First-principles data

crystal & case & functional & remark & energy relative to AbC AccA stacking [meV per unit cell] & interlayer gap Δz between the interfacial atomic planes [angstrom] & electrostatic potential of the top vacuum region relative to the bottom one [mV] \\
\hline
bilayer of GaSe-type Ga2SeTe (Se-Ga-Ga-Te from the bottom) on SnSe2 with its upper layer shifted 1/6 of the cell's long diagonal from AbC CbbC stacking & site letters ordered from the bottom, upper-case letters for anions, strained to a shared in-plane lattice, AbC AccA configuration at 1/3 & r2SCAN+rVV10 & not checked against measurements & 49.90 & 3.607 & 408.1 \\